## Cu(P(CH3)3)(acac) adsorbed on Al-terminated θ-CuAl2(001) precovered with 15.9 Al per nm², 1.83 nm² cell, acac: acetylacetonate
rev-vdW-DF2 results
remark: an adsorbed state may be short-lived
adsorbate-induced work function change: -0.78 eV
highest-frequency harmonic mode of the adsorbate: 3048 cm⁻¹